Simulation summary

crystal; symmetry; system; functional; remark; result
CoSi2; Fm-3m, No. 225; Y atom occupying a Co lattice site (Y_Co), rich limits set by the pure elements or spontaneous vacancies, ignoring other compounds; r2SCAN; not checked against measurements; "Y impurity formation energy in the Co-rich limit, referenced to bulk Y 3.91 eV; Y impurity formation energy in the Si-rich limit, referenced to bulk Y 2.68 eV"
amorphous InGaZnO4 with one added Au atom; -; charge +2, Fermi level at mid-gap, mean over cells' lowest sites; PBEsol on r²SCAN geometries; "not checked against measurements; a learned potential made the glass; charge or spin leaves the guest in some cells; this method may prefer other sites"; "solution energy with respect to elemental bulk Au 0.80 eV; insertion energy relative to an isolated Au atom -2.94 eV"
Ta2N; P-31m, No. 162; Zn atom occupying a N lattice site (Zn_N), the lowest of the inequivalent sites; PBEsol on r²SCAN geometries; not checked against measurements; solution energy of Zn relative to bulk Zn and N2 6.95 eV
Mo3Si; Pm-3n, No. 223; B bound to the Si vacancy, B next to 12 Mo, including the vacancy's formation, B taken from α-rhombohedral B, removed Si referred to the pure element; PBEsol on rescaled r²SCAN geometries; not checked against measurements; dissolution energy neglecting zero-point vibrations 1.97 eV
TaB2; P6/mmm, No. 191; interstitial Rh (Rh_i); PBEsol on r²SCAN geometries; "not checked against measurements; it pushes an atom of B off its site"; Rh defect formation energy (reference: elemental bulk Rh) 5.83 eV
an extra Ni atom in silicon-rich hydrogenated amorphous silicon nitride (SiN:H) with 13% H; -; charge 0, mean over cells' lowest sites; DD-PBE0 on r²SCAN geometries; "not checked against measurements; the glass is a bond-switching model; the glass settled further in some cells"; insertion energy relative to an isolated Ni atom -2.74 eV
Re; P63/mmc; C trapped at a vacancy, C next to 5 Re, including the vacancy's formation, C taken from diamond; PBEsol on rescaled r²SCAN geometries; not checked against measurements; dissolution energy neglecting zero-point vibrations 3.10 eV
Pd; Fm-3m; F trapped at a vacancy, F next to 12 Pd, including the vacancy's formation, F taken from F2 gas; PBEsol on rescaled r²SCAN geometries; "not checked against measurements; run without spin, though r2SCAN would give the crystal moments"; "dissolution energy neglecting zero-point vibrations 0.39 eV; heat of solution with the ZPE correction calculated in r2SCAN 0.37 eV"
an extra Hf atom in amorphous Si3N4; -; charge +2, Fermi level at mid-gap, mean over cells' lowest sites; HSE06 on r²SCAN geometries; "not checked against measurements; a learned potential made the glass; the guest binds to a flaw of the glass in some cells"; insertion energy relative to an isolated Hf atom -5.95 eV
TaSi2; P6_222, No. 180; interstitial Be (Be_i); PBEsol on r²SCAN geometries; not checked against measurements; Be defect formation energy (reference: elemental bulk Be) 1.78 eV
amorphous ZnSnO3 with one added Ni atom; -; charge +2, Fermi level at mid-gap, mean over cells' lowest sites; DD-PBE0 on r²SCAN geometries; "not checked against measurements; a learned potential made the glass"; insertion energy relative to an isolated Ni atom -6.02 eV
TaN; P-6m2, No. 187; Ar bound to the Ta vacancy, Ar next to 6 N and 8 Ta, including the vacancy's formation, Ar taken from Ar gas, removed Ta referred to the pure element; PBEsol on rescaled r²SCAN geometries; not checked against measurements; "dissolution energy neglecting zero-point vibrations 10.07 eV; heat of solution with the ZPE correction calculated in r2SCAN 10.13 eV"
CoTi; Pm-3m, No. 221; interstitial C (C_i), most stable site, C next to 2 Co and 4 Ti, C taken from diamond; RPBE on rescaled r²SCAN geometries; "not checked against measurements; run without spin, though r2SCAN and PBEsol would make the crystal ferromagnetic"; dissolution energy neglecting zero-point vibrations -0.85 eV
IrSi; Pnma, No. 62; Sb atom occupying an Ir lattice site (Sb_Ir), rich limits set by the pure elements or spontaneous vacancies, ignoring other compounds; optB86b-vdW on r²SCAN geometries; not checked against measurements; "Sb impurity formation energy in the Ir-rich limit, referenced to bulk Sb 2.83 eV; Sb impurity formation energy in the Si-rich limit, referenced to bulk Sb 1.54 eV"
amorphous La2O3 with one added Ag atom; -; charge +1, Fermi level at mid-gap, mean over cells' lowest sites; r2SCAN; "not checked against measurements; a learned potential made the glass; the glass settled further in some cells"; "solution energy with respect to elemental bulk Ag 0.97 eV; insertion energy relative to an isolated Ag atom -1.90 eV"
OsAl; Pm-3m, No. 221; Pt atom occupying an Al lattice site (Pt_Al), rich limits set by the pure elements or spontaneous vacancies, ignoring other compounds; r2SCAN; not checked against measurements; "Pt impurity formation energy in the Os-rich limit, referenced to bulk Pt 0.98 eV; Pt impurity formation energy in the Al-rich limit, referenced to bulk Pt 1.86 eV"